Formula; Space group; Functional; Result
SrNi2As2; I4/mmm; r2SCAN; "unscreened plasma energy of free electrons 4.50 eV; least unscreened plasma energy over polarisations 3.23 eV; lowest plasmon 15.60 eV; plasmonic quality −ε1/ε2 at 633 nm 0.20; sunlight absorbed by an opaque piece 43 %; daylight through a 10 nm film 48 %"
HfTiSn; P4/nmm; r2SCAN; "field gradient Vzz (Hf) -12.9 ×10²¹ V/m²; field gradient's asymmetry (Hf) 0.10; quadrupole coupling size (Hf) 1052 MHz; highest NQR line (Hf) 225 MHz; field gradient Vzz (Ti) -0.43 ×10²¹ V/m²; field gradient's asymmetry (Ti) 0.54"
HgAl2Po4; I-4; r2SCAN+rVV10; "electron density of states mass 0.074 m_e; effective density of conduction states at 300 K 5e+17 per cm³; distance to the next conduction band 1.32 eV; hole mass 0.45 m_e; hole density of states mass 0.98 m_e; effective density of valence states at 300 K 2.4e+19 per cm³"
C26H24Cl6N2O2Pt; P-1; r2SCAN+rVV10; "electron density of states mass 6.0 m_e; effective density of conduction states at 300 K 3.7e+20 per cm³; distance to the next conduction band 0.07 eV; hole mass 9.4 m_e; hole density of states mass 9.7 m_e; effective density of valence states at 300 K 7.6e+20 per cm³"
Ca3Fe3SbSi2O14; P321; r2SCAN+U shifted to the HSE06 gap; "refractive index at 589 nm (across c) 1.86; refractive index at 589 nm (along c) 1.90"
Zr4GeSi3; Pm; r2SCAN; "reflectance (450 nm) 44 %; reflectance (550 nm) 47 %; reflectance (633 nm) 52 %; reflectance (650 nm) 53 %"
Ni2Zn; Pnma; r2SCAN; "magnetisation 0.14 T; spin polarisation at Fermi level -32 %"
ScCo6Ga5; Cmmm; r2SCAN; states at the Fermi level 0.30 per eV per atom
FrCoBr3; P63/mmc; r2SCAN+U+rVV10; volume 31.4 Å³/atom
Ce2Rh3Sn5; Cmc21; r2SCAN; net magnetic moment 0.00 μB/atom
filled skutterudite SrRu4Sb12; -; r2SCAN; states at the Fermi level 0.43 per eV per atom
Fe5O2F8; P2_1; r2SCAN+U; "electron density of states mass 29 m_e; effective density of conduction states at 300 K 4e+21 per cm³; distance to the next conduction band of its spin 0.16 eV; hole density of states mass 25 m_e; effective density of valence states at 300 K 3.2e+21 per cm³; distance to the next valence band of its spin 0.25 eV"